{"compound": "rhombohedral Ho₃Tl₄", "space_group": "R3̄", "method": "DFT (r2SCAN)", "density [g/cm³]": 11.84, "energy above competing phases [meV/atom]": 6, "states at Fermi level [per eV per atom]": 0.64}
{"compound": "ZrGe2O6", "space_group": "P-31m", "method": "derived from AMSET without the carriers' screening of phonons (r²SCAN's bands fitted to HSE06's, with spin-orbit coupling), and from the phonons' Boltzmann equation (r²SCAN+rVV10)", "peak figure of merit with holes at 900 K for the lattice scaled from 300 K": 0.060}
{"compound": "rhombohedral Ca₂GaRh₃", "space_group": "R3̄m", "method": "DFT (r2SCAN)", "shear modulus [GPa]": 48, "Young's modulus [GPa]": 127}
{"compound": "rhombohedral BiGdTe₃", "space_group": "R3m", "method": "Boltzmann equation in the hybrid HSE06+D3", "remark": "without scattering by spins", "ratio of the lattice thermal conductivity in HSE06 at 300 K in the best direction to that in the worst": 1.71, "lattice thermal conductivity in HSE06 at 300 K in the worst direction [W/(m K)]": 1.85, "mean lattice thermal conductivity at 300 K by the Boltzmann equation in HSE06 [W/(m K)]": 2.73}
{"compound": "BeO", "space_group": "P42/mnm", "method": "PBEsol, with HSE06's band energies", "weighted hole mobility, the mobility times the density-of-states mass to the power 3/2 [cm²/(V s)]": 540, "hole mobility in the basal plane, where the crystal is tetragonal, trigonal or hexagonal [cm²/(V s)]": 100}
{"compound": "cubic MnNi₂Si", "space_group": "Fm3̄m", "system": "(3 3 1) face", "method": "DFT (r2SCAN)", "surface energy [J/m²]": 1.8}
{"compound": "tetragonal Ag₂Sn₂Sr", "space_group": "I4/mmm", "method": "r²SCAN+rVV10", "net moment [μB per atom]": 0.0}
{"compound": "Ge2Te3", "space_group": "C2/c", "system": "(001) surface", "method": "DFT (r2SCAN)", "surface energy [J/m²]": 0.0}
{"compound": "trigonal AlGeSe₃", "space_group": "P3̄1m", "method": "r²SCAN+rVV10", "lattice thermal conductivity in its best direction at 300 K by the Boltzmann equation in r2SCAN [W/(m K)]": 8.76}
{"compound": "rhombohedral Bi₃O₆Sr", "space_group": "R3̄", "method": "r²SCAN+rVV10", "energy of formation [eV per atom]": -1.6}
{"compound": "orthorhombic dicobalt germanide", "space_group": "Pnma", "method": "DFT (r2SCAN)", "largest atomic moment [μB]": 1.20, "magnetisation [T]": 0.58, "size of the spin polarisation at Fermi level [%]": 45, "lead of parallel spins over the best other order [meV per magnetic atom]": 5}
{"compound": "monoclinic Bi₃Sb₂Te₂", "space_group": "C2/m", "method": "r²SCAN+rVV10", "shear modulus [GPa]": 13, "Young's modulus [GPa]": 35}